When tetragonal (P42/nmc) ZrO2 co-doped with 6.25 at.% Sr and 12.5 at.% Nb (cation basis) (fully relaxed, single Zr26Nb4Sr2O64 SQS) is calculated with r2SCAN (remark: not checked against measurements; the tetragonal cell is distorted, and is tetragonal only on average), the shortest pseudocubic lattice parameter is 5.109 Å, the middle pseudocubic lattice parameter is 5.133 Å and the largest pseudocubic lattice parameter is 5.346 Å. When Te at the C position in B4 C1 (space group #8) (site 2a, first coordination shell 6 × B, average site–B distance 1.74 Å) is calculated with r2SCAN, the Bader charge of the Te atom in charge state +2 is -0.15 e, the Bader charge of the Te atom in charge state 0 is 0.00 e and the Bader charge of the Te atom in charge state -2 is 0.31 e. When Zn at the C position in Al1 C1 Ta2 (space group #194) is calculated with RPBE on r2SCAN geometries (remark: not checked against measurements), the dissolution energy of Zn with bulk Zn and diamond as reference states is 5.43 eV. When SiH2Br2 adsorbed on tetragonal MoSi2(110) with mixed Mo/Si termination is calculated with detailed balance with unit sticking on rev-vdW-DF2 (remark: this method missed its lab check on binding energies; some starts fell apart, so it may be short-lived), the log10(kd/s⁻¹) for desorption at 200 °C is -6.1, the log10(kd/s⁻¹) for desorption at 300 °C is -2.2 and the log10(kd/s⁻¹) for desorption at 400 °C is 0.5. When the reaction O-WCl4* + H2O + H2O → O-WCl3(OH)* + HCl + H2O (co-reactant's ligand exchange; following O-H* + WCl5 → O-WCl4* + HCl; the grafted W is bonded to one O and one OH of the surface) on silanol-terminated SiO2(101) in the α-cristobalite structure, αOH = 4.9 OH/nm² (single silanols only) (slab model with a 1.63 nm² lateral cell) is calculated with transition-state theory on rev-vdW-DF2//r2SCAN+rVV10 (remark: r2SCAN+rVV10 missed its lab check on barriers; a higher saddle may lie on the way; a lower path may exist; the products lie above the transition state; the saddle may be that of another motion), the log10 k_ads→TS (k in s⁻¹) at 100 °C is -1.5, the log10 k_ads→TS (k in s⁻¹) at 200 °C is 2.0, the log10 k_ads→TS (k in s⁻¹) at 300 °C is 4.3 and the log10 k_ads→TS (k in s⁻¹) at 400 °C is 6.0. We ran HSE06 (relaxed in HSE06) on hydrogen interstitial (H_i) in amorphous In-Hf oxide with In:Hf = 5:1 (remark: a learned potential made the glass; the activation energy is too high, to judge by measurements on In-Ga-Zn oxides) and found that its standard deviation among samples of the long-range migration barrier measured from the deepest site, charge +1 is 0.14 eV. We ran HSE06 on Mn at the Sn position in cassiterite (SnO2) (charge +1, spin 2, about C2v symmetry, nucleus: Sn with 6 O at 2.06 to 2.09 Å, 3.16 Å from the atom with the most spin, mean of 2 alike) and found that its integrated spin magnetization in the atom's Voronoi volume is 0.006 electrons, its Ns↑ − Ns↓ in the atom's PAW sphere is 0.006 electrons and its PAW-sphere p spin population of the atom is 0.003 electrons. We ran HSE06 on C on Si's site with added F near the interface of nitrided SiO2 on the polar faces of 4H-SiC (interface 1 of nitrided SiO2 on Si-face 4H-SiC (0001), 0.7 Å into the 4H-SiC) (remark: one site in one model) and found that its total spin magnetic moment (q = -1) is 0.00 μB. When gaseous Nb(OEt)5 (name: pentaethoxoniobium) is calculated with binary-encounter-Bethe (BEB) theory on G0W0 levels//ωB97X-D3(BJ) (remark: not checked against measurements), the electron-impact TICS at 10 eV is 0.0621 Å², the electron-impact TICS at 12 eV is 1.44 Å², the electron-impact TICS at 15 eV is 5.41 Å², the electron-impact TICS at 20 eV is 14.9 Å², the electron-impact TICS at 30 eV is 29.0 Å² and the electron-impact TICS at 50 eV is 41.0 Å². We ran PBEsol on polar orthorhombic (Pca21) ZrO2 with Sr on 3.12% of the cation sites, compensating vacancies on 1.56% of the O sites and uncompensated vacancies on 1.56% of the O sites (stress-free, one quasi-random Zr31SrO62 cell, single domain, axis 1 the long one and 3 along the polarization as counted from fluorite) (remark: not checked against measurements) and found that its d33 is -3.2 pm/V, its d31 is -0.9 pm/V, its d32 is -3.5 pm/V, its d15 is -2.2 pm/V, its d24 is 9.7 pm/V and its effective piezoelectric coefficient d33,f of a clamped film along c is -4.67 pm/V. When the reaction Al(C2H5)(acac)* → Al(C2H5)* + acac* on Al/Cu-terminated η2-CuAl(001) (axes b < c < a) (acac: acetylacetonate) is calculated with r2SCAN+rVV10//rev-vdW-DF2 (remark: the same calculation in rev-vdW-DF2 missed its lab check), the barrier height from the adsorbed reactant to the transition state is 1.96 eV. When Se at the Si position in zinc-blende Si0.5Ge0.5 (an ordered alloy, charge +1, spin 1/2, about Td symmetry, nucleus: Si with 4 Ge at 2.38 to 2.40 Å, 2.38 Å from the atom with the most spin, mean of 12 alike) is calculated with DD-PBE0 on HSE06 geometries (remark: the isotropic part lacks core polarization), the isotropic part of the ²⁹Si hyperfine tensor is 4.03 MHz and the b(²⁹Si) (A∥ = a + 2b) is 0.12 MHz. We ran ωB97M-V/SMD//B3LYP-D4 on Si-C bond oxidation of Si(OH)F2-CH2SiH3 (cluster model for SiC or SiCO) by aqueous H2SO5 (3 additional explicit water molecules, 1 M preassociated etchant, stepwise oxidation) (remark: this method missed its lab check; the change with temperature is unreliable; probably too high, as this functional overestimates saddles with a long O-O bond) and found that its maximum Gibbs energy rise from the reactants or any minimum to a later transition state at 80 °C is 143.5 kJ/mol, its base-10 logarithm of the per-bond Eyring rate in s⁻¹ at 80 °C and a pre-associated etchant concentration of 1 mol L⁻¹ is -8.4, its maximum Gibbs energy rise from the reactants or any minimum to a later transition state at 130 °C is 152.1 kJ/mol and its base-10 logarithm of the per-bond Eyring rate in s⁻¹ at 130 °C and a pre-associated etchant concentration of 1 mol L⁻¹ is -6.8. When polar orthorhombic (Pca21) ZrO2 with Sr on 6.25% of the cation sites and compensating vacancies on 3.12% of the O sites (clamped to the polar phase's (001) plane at 0% biaxial strain, in its own lowest orientation, one quasi-random Zr30Sr2O62 cell) is calculated with r2SCAN+rVV10 (remark: not checked against measurements), the energy relative to the polar orthorhombic Pca2_1 film is 0.0 meV per formula unit. We ran HSE06 on C on O's site next to Ga on Al's site in alpha-Al2O3 (space group R-3c) (charge 0, spin 1, about C1 symmetry, nucleus: Al with 5 O at 1.82 to 2.05 Å and 1 C at 2.13 Å, 2.13 Å from the atom with the most spin) (remark: the isotropic part lacks core polarization) and found that its isotropic component of the aluminum-27 hyperfine interaction is 31.9 MHz and its b(²⁷Al) = (A∥ − A_iso)/2 is 6.37 MHz. We ran LAK with a full core hole on r2SCAN geometries on an O atom (neighbours Ga at 1.86 Å (which has 5 O), Ga at 1.87 Å (6 O), In at 2.15 Å (6 O)) in amorphous ternary oxide containing indium and gallium in a mole ratio of 2 to 1 (sample 4, generated by quenching, no defect introduced, smeared by 1 eV, energy axis anchored to the peak position measured for ZnO) (remark: such values missed their lab check; a learned potential made the glass) and found that its O K-edge absorption threshold (taken at a cross-section of 0.25 Mb) is 532.04 eV, its center of gravity of the O K-edge absorption from 528 to 548 eV is 539.10 eV, its location of the 1st of 2 maxima in the O K-edge absorption cross-section is 533.7 eV and its O K-edge absorption peak energy (2nd of 2 peaks) is 541.4 eV. We ran HSE06 on Sc on Hf's site next to interstitial H in monoclinic HfO2 (space group P21/c) (charge -1, spin 1/2, about C1 symmetry, nucleus: Hf with 7 O at 2.04 to 2.26 Å, 5.79 Å from the atom with the most spin) (remark: hardly checked against measurements for such a metal; this charge is never the stable one; the orbital term is left out, and may be large; the isotropic part lacks core polarization) and found that its isotropic component of the ¹⁷⁷Hf hyperfine tensor is 22.1 MHz and its ¹⁷⁷Hf anisotropic hyperfine parameter b (A∥ = a + 2b) is -0.48 MHz. We ran r2SCAN+rVV10 on the etch step (*Ge)2(*GeH)GeCl + H2O(g) → (*Ge)2GeCl(OH) + *GeH2 (H2O breaking the Ge-Ge dimer bond) on Ge(100)-(2×1), with one H on each dimer atom (1.28 nm² cell) (remark: this method missed its lab check on barriers) and found that its forward barrier from the adsorbed state is 1.27 eV, its transition-state energy minus the sum of the isolated reactant energies is 0.94 eV and its back-reaction barrier is 1.03 eV. When a F interstitial defect neighboring a Ga-site vacancy in wurtzite GaN (space group #186) (total magnetic moment 0 μB for q = -2 and 1 μB for q = -3) is calculated with HISS (remark: one charge is never the lowest (negative U); this method missed its lab check), the (2-/3-) CTL above the VBM is 3.28 eV and the (2-/3-) CTL below the CBM is 0.78 eV. We ran HISS on an O vacancy with added N near the interface of amorphous SiO2 on amorphous InGaZnO4 (5.6 Å into the amorphous SiO2 from interface 1) (remark: one site in one model; the same calculation in HSE06 missed its lab check) and found that its E(+2/0) − EV, with EV of amorphous InGaZnO4 is 1.77 eV and its E(0/-1) − EV, with EV of amorphous InGaZnO4 is 3.52 eV. When one impact of a neutral 25 eV Ar atom on monolayer WSe2 (normal incidence, on a line 1.12 Å from Se at the top and 1.16 Å from W 1.7 Å below the top, slab at 0 K, depth measured down from the highest host atom, negative above it) is calculated with r2SCAN molecular dynamics (remark: one trajectory, not a mean), the depth of the impinging particle after 1.2 fs of simulation time is -3.67 Å, the depth of the impinging particle after 7.1 fs of simulation time is -3.02 Å, the depth of the impinging particle after 13 fs of simulation time is -2.37 Å, the depth of the impinging particle after 19.2 fs of simulation time is -1.73 Å, the depth of the impinging particle after 26.4 fs of simulation time is -1.10 Å and the depth of the impinging particle after 39.6 fs of simulation time is -0.58 Å. When an SnS-type monolayer of SnGeS2 (Ge and S above, Sn and S below) (relaxed from a polar start) is calculated with PBEsol with spin-orbit coupling (remark: not checked against measurements), the valence band edge with respect to the vacuum above, at 0.79 of the distance from Γ to X is -4.890 eV and the conduction band edge Ec at 0.86 of the Γ–Y distance from the zone center, relative to the vacuum level on the upper side is -3.679 eV. We ran LDA + Kubo-Greenwood on PBEsol geometries on non-crystalline Co35Al65 (quenched from the melt, FM start, no thermal vibrations) (remark: the same calculation in PBEsol missed its lab check on glasses; a learned potential made the glass) and found that its single-channel residual resistivity for spin along the starting moments is 390 uOhm cm and its single-channel residual resistivity for spin opposite to the starting moments is 390 uOhm cm. We ran LAK on r2SCAN geometries on GaP (space group F-43m) doped with 7.7×10²⁰ cm⁻³ C occupying 3.12% of the Ga sublattice (periodically doped with neutral impurities, r2SCAN cell parameters from before doping, excluding SOC) (remark: not checked against measurements; one dopant per cell can't show mixed charge states) and found that its number of free carriers each dopant contributes to the host bands is 0.00.